With band alignment (HSE06, as a correction to r2SCAN+rVV10), we obtain for the (001) surface of bismuth oxyselenide (Bi2O2Se) (space group I4/mmm, No. 139) (against: CdTe) (remark: about 1.2 eV less on a face of like energy) a hole barrier height Φ_h from CdTe (HSE06) of 0.10 eV.